Simulation summary

DFT-PBEsol gives polar orthorhombic (Pca21) ZrO2 ((101) film at +2% biaxial strain) (remark: not checked against measurements) a lattice parameter a of 5.265 Å, a b of 5.152 Å and a c-axis lattice constant of 5.078 Å.
DFT-r2SCAN predicts that a Zn atom (neighbours O at 1.88 and 1.89 Å; nearest metal Zn at 2.48 Å; 2.3 Å from the defect) with the most spin in its sphere at an O vacancy (charge +1; the missing O was bonded to 1 In and 3 Zn; nearest metals Zn at 1.7 Å, Zn at 2.3 Å, Zn at 2.4 Å, In at 2.6 Å and Zn at 3.3 Å) in amorphous In-Zn-O with In:Zn = 1:5 (remark: a learned potential made the glass; this form is never the stable one in HSE06) has a s-channel spin population in the atom's projector augmented-wave sphere of 0.070 electrons, a spin-up minus spin-down p occupancy of the atom's PAW sphere of 0.058 electrons and an on-site d spin population (PAW sphere) of 0.008 electrons.
r2SCAN with HSE06 band edges predicts that interstitial Al in cubic Sc2O3 in Ia-3 (in the growth that favours it most, with chemical potentials relative to the elements of -0.14 eV for Al) (remark: a lower state may be missing; an unsure finite-size correction; not checked against measurements) has a ΔEf(q = +3) with the Fermi energy at the VBM of -8.42 eV and an E_form (EF at midgap) of 0.12 eV.
detailed balance with unit sticking on rev-vdW-DF2 gives SiCl2 on Si-terminated Mo3Si(110) (remark: this method missed its lab check on binding energies) a log10 of the rate constant for desorption in s⁻¹ at 200 °C of -7.2, a log10 of the rate constant for desorption in s⁻¹ at 300 °C of -3.0 and a log10 of the rate constant for desorption in s⁻¹ at 400 °C of -0.1.
rev-vdW-DF2//r2SCAN+rVV10 gives the reaction Cl* + H* → HCl(g) (recombinative desorption) at the two atoms of one dimer (Si-Cl and Si-H) on H-precovered Si(001)-(2×1), reaction site excepted, with one C atom as the nearest non-bonded top-layer neighbour of like type (2.36 nm² supercell) (remark: r2SCAN+rVV10 missed its lab check on barriers; the saddle may be that of another motion) an activation energy barrier (Ea) of 2.53 eV, an activation energy of the reverse reaction starting from the adsorbed products of 0.00 eV and a max(Ej − Ei) over all states i and later states j of the reaction path, including the desorbed state of 2.79 eV.
r2SCAN+rVV10//rev-vdW-DF2 predicts that *CH3C(C)N → *CH3CC + *N over Co(0001) (remark: not checked against measurements) has a ΔrE for separately adsorbed species of -0.07 eV.
r2SCAN-D4//ωB97X-D3(BJ) gives gaseous RuCl (name: ruthenium monochloride) (remark: not checked against measurements; includes a large, rough spin-orbit shift) a vertical ionization energy of 8.16 eV, an adiabatic ionization energy (AIE) of 8.05 eV and an EA_adiab of 1.51 eV.
DFT-r2SCAN gives MoSi2 in I4/mmm (C11b structure, uniaxial tension along [110], all other stress components relaxed) (remark: past the first instability in r2SCAN) an energy relative to the unstrained structure at 27.5% tensile strain of 687.4 meV per atom.
DFT-r2SCAN gives Li vacancy in LiAl in Fd-3m (remark: not checked against measurements) an activation volume for migration of 3.4 Å3, a harmonic transition state theory (hTST) attempt frequency of 2.6 THz and a magnitude of the imaginary frequency at the saddle point of 3.1 THz.
PBEsol ΔSCF on r2SCAN+rVV10 geometries predicts that a Si atom (bonded to N and 3 C) of intact adsorbed SiMe3(NMe2) on (101)-oriented α-cristobalite SiO2 with 4.9 × 10¹⁴ surface F atoms/cm² (adsorbate coverage of 0.61 per nm²) (remark: its lab check passed, but had no case like this) has a Si 2p3/2 core-electron binding energy (CEBE) from the adsorbate-free substrate's vacuum level on a scale anchored to one measured line of 107.12 eV and a Si 2p3/2 BE shift from the substrate signal of -2.39 eV.
transition-state theory on r2SCAN+rVV10 gives the reaction SiHCl3(g) → SiHCl2* + Cl* (dissociative adsorption; SiHCl2 goes to the Ge adatom and Cl to the Ge rest atom) at an adatom and the nearest rest atom (bare Ge and bare Ge) on clean Ge(111)-2×2 with adatoms (1.66 nm² cell) (remark: this method missed its lab check on barriers) a lg(r/s⁻¹) per free surface site, gas → TS, 1 Torr, 300 °C of -6.3, a lg(r/s⁻¹) per free surface site, gas → TS, 1 Torr, 400 °C of -5.1, a lg(r/s⁻¹) per free surface site, gas → TS, 1 Torr, 500 °C of -4.2, a log10[k(300 °C)/s⁻¹], starting from the adsorbed state of 1.1, a log10[k(400 °C)/s⁻¹], starting from the adsorbed state of 2.8 and a log10[k(500 °C)/s⁻¹], starting from the adsorbed state of 4.0.
B3LYP-D4/C-PCM predicts that the second transition state in the aqueous oxidation of the Si-H bond of SiF3-H by peracetic acid (3 further explicit waters, etchant at 1 mol/L, multistep oxidation; at this point: H-O forms, Si-H breaks, O-O breaks and H transfer) has a Si–H_LG distance (LG: leaving group) of 1.574 Å and an absolute value of the imaginary frequency of 621 cm-1.
RPA@PBEsol//r2SCAN+rVV10 predicts that HF adsorbed on bare Ta(110) (coverage 0.81 per nm², intact) (remark: not checked against measurements; at best metastable, as a reacted form is lower in r2SCAN+rVV10) has a binding energy to the surface (negative if bound) of -0.08 eV.
r2SCAN-D4//ωB97X-D3(BJ) predicts that the gas-phase oxidative addition PtCl2(CO)2 + N2H4 → Pt(NH2)2Cl2(CO)2 (remark: the same calculation in ωB97M-V missed its lab check on transition metals' reaction enthalpies) has an enthalpy of reaction at 298 K of 55.9 kJ/mol.
DD-r2SCAN gives carbon at an interstitial site in zincblende Si0.5Ge0.5 (ordered alloy, ground-state structure in each charge state) (remark: not checked against measurements) a (+1/0) level relative to the valence band maximum of 0.24 eV, a dε(+1/0)/dP, referenced to the VBM of -9 meV/GPa and a pressure coefficient of the depth of the (+1/0) charge transition level below the conduction band edge of -7 meV/GPa.
r2SCAN+rVV10 predicts that initially bare monoclinic HfO2(-111), after adsorbing 10.7 HF per nm² (1.31 nm² cell) (remark: a rebuilt layer, which a real surface needn't reach) has a number of back bonds broken in the simulation cell of 10.
harmonic transition-state theory on r2SCAN+rVV10//rev-vdW-DF2 predicts that the reaction SiI* → I* + Si* on Si-terminated NbSi2(10-12) (remark: the same calculation in rev-vdW-DF2 missed its lab check on barriers; the saddle is mainly another motion than the bond's breaking) has a log₁₀(k_−1/s⁻¹), reverse step, per site with θ = 1 for each reacting adsorbate, T = 300 °C of 5.6.
rev-vdW-DF2//PBE0-D3(BJ) gives the gas-phase reaction Co(CO)4 → Co(CO)3 + CO (remark: the same calculation in ωB97M-V missed its lab check) a reaction enthalpy at 298 K of 159.7 kJ/mol.
DFT-r2SCAN gives an O atom (neighbours Ga at 1.80 Å (which has 3 O), Ga at 1.85 Å (5 O), Zn at 2.07 Å (5 O); 3.24 Å from the defect) at an O vacancy holding one H (charge 0; as H on metal; the missing O was bonded to 3 Ga; nearest metals Ga at 1.5 Å, Ga at 1.8 Å, Ga at 2.1 Å, Ga at 3.2 Å and Ga at 3.7 Å) in amorphous Ga-Zn-O with Ga:Zn = 5:1 (remark: not checked against measurements; a learned potential made the glass; this form is never the stable one in HSE06) a ¹⁷O a_iso of -28.5 MHz, a ¹⁷O hyperfine coupling Axx (smallest-magnitude principal value) of -16.9 MHz, a ¹⁷O HFC tensor principal value of intermediate magnitude of -17.5 MHz and an oxygen-17 principal hyperfine parameter A of largest magnitude of -51.1 MHz.
ωB97M-V//PBE0-D3(BJ) gives the gas-phase reaction Mo((CH3)3CN)2(N(CH3)2)2 → Mo((CH3)3CN)2(CH3NCH2) + HN(CH3)2 (remark: not checked against measurements) a reaction enthalpy at 298 K of 210.8 kJ/mol.
r2SCAN+rVV10 predicts that monoclinic (P21/c) HfO2 with Mg on 3.12% of the cation sites and compensating vacancies on 1.56% of the O sites (clamped to the polar phase's (111) plane at -2% biaxial strain, in its own lowest orientation, one quasi-random Hf31MgO63 cell) (remark: the monoclinic phase is strongly distorted) has an average Bader charge of Mg of 1.76 e, an average Bader charge of Hf of 2.72 e and an average Bader charge of O of -1.37 e.
CCSD(T)//ωB97X-D3(BJ) predicts that the gas-phase ligand exchange TiCpCl3 + BH3 → TiHCpCl2 + BH2Cl (remark: not checked against measurements) has an enthalpy of reaction at 298 K of 53.7 kJ/mol.
DFT-r2SCAN gives Co-doped monoclinic HfO2 (P21/c) with Co on 6.25% of cation sites and charge-compensating vacancies on 3.12% of O sites (cell and ions relaxed to zero stress, single Hf30Co2O62 SQS cell) (remark: not checked against measurements) a total energy relative to the ferroelectric orthorhombic phase (Pca21) of -66.1 meV per formula unit.
CCSD(T)//ωB97X-D3(BJ) predicts that the gas-phase reaction Ni(allyl)Cp + AlH3 → NiHCp + AlH2(CH2CHCH2) (remark: not checked against measurements; a large T1 diagnostic) has an enthalpy of reaction at 298 K of 146.3 kJ/mol.
DFT-PBEsol predicts that Mn_3 on clean distorted-cubic TaN(100) (putative global minimum, unreacted with the surface) (remark: the same calculation in r2SCAN+rVV10 missed its lab check; a much lower form may have been missed; rests on an intact structure that is metastable against reacting with the surface; a soft, vacancy-free slab, unlike the real crystal) has an energy gain per atom on clustering of isolated adatoms (positive if clustering is favourable) of 0.56 eV, a binding energy of one atom to the rest of the adsorbed cluster, relative to an isolated adatom (positive if bound) of 0.76 eV and an energy released per atom on forming the adsorbed cluster from free gas-phase atoms (positive if exothermic) of 3.09 eV.
r2SCAN-D4//PBE0-D3(BJ) gives the gas-phase reaction SeHCl → Se + HCl (remark: not checked against measurements) a reaction enthalpy at 298 K of 140.1 kJ/mol.
DFT-r2SCAN gives vacancy-mediated migration of palladium in RuAl in Pm-3m (substitutional on the Ru site, paired with V_Ru) (remark: not checked against measurements; activation energies built on it missed their lab check) a migration barrier in all three dimensions of 2.29 eV and a highest transition-state energy among the impurity hops, referenced to the ground-state impurity–vacancy complex of 1.91 eV.
DFT-PBEsol gives monoclinic Hf0.5Zr0.5O2 (P21/c) alloyed with Ge at 6.25% of the metal sites (-1% biaxial strain relative to the polar phase's (111) plane, lowest-energy orientation for this phase, one Hf15Zr15Ge2O64 SQS cell) (remark: not checked against measurements; the monoclinic phase is strongly distorted) an energy difference from the polar Pca2_1 film, E − E_film(Pca2_1) of -9.4 meV per formula unit.
r2SCAN-D4//ωB97X-D3(BJ) predicts that gaseous TaMe (name: methyltantalum) (remark: not checked against measurements) has a vertical ionization energy of 6.61 eV, an adiabatic ionization energy (AIE) of 6.58 eV, a vertical electron affinity (VEA) of 0.70 eV, an EA_adiab of 0.75 eV and an anion vertical electron detachment energy (VEDE) of 0.83 eV.
rev-vdW-DF2//r2SCAN+rVV10 predicts that MoO2Cl2 adsorption on GaN(0001) covered by OH on 0.75 and H2O on 0.25 of the top Ga atoms (undissociated, 0.95 molecules/nm²) (remark: not checked against measurements; the slab has an unscreened polarization field; the surface is metastable, as it has a lower form; a bond of the surface opens) has a binding energy to the surface (negative if bound) of -0.91 eV.
r2SCAN+rVV10//rev-vdW-DF2 gives CHCC adsorbed on Si-terminated ZrSi2(021) (axes c < a < b) (remark: the same calculation in rev-vdW-DF2 missed its lab check) an energy of formation from CH4(g) and H2(g) of 4.11 eV.
DFT-PBEsol predicts that polar orthorhombic (Pca21) HfO2 with N on 1.56% of the anion sites and F on 1.56% of the anion sites (fully relaxed Hf32O62NF supercell, single-domain, x_1 along the long axis and x_3 along P, with P referenced to fluorite) (remark: not checked against measurements) has an e33 piezoelectric coefficient of -1.21 C m⁻², an e31 piezoelectric coefficient of -1.50 C m⁻², an e32 piezoelectric coefficient of -1.36 C m⁻², an e15 piezoelectric coefficient of -0.23 C m⁻² and an e24 piezoelectric coefficient of 0.65 C m⁻².